{"formula": "polar tetragonal (P4mm) KNbO₃(001) slab between the (001) faces of two short-circuited aluminum electrodes", "case": "17 cation planes thick, ending in KO, fcc Al strained to fit the film, abrupt single-domain model, at the interface that the polarization points toward", "xc": "r2SCAN+rVV10", "remark": "not checked against measurements; an electrode reconstructed", "surface density of contacts between the film's O and the electrode's Al [per nm²]": 6.3, "d_min(O_film–Al_electrode) [Å]": 1.76, "⟨d⟩ of O(film)–Al(electrode) contacts [Å]": 1.76, "surface density of contacts between the film's K and the electrode's Al [per nm²]": 31.7, "d_min(K_film–Al_electrode) [Å]": 3.16, "⟨d⟩ of K(film)–Al(electrode) contacts [Å]": 3.41}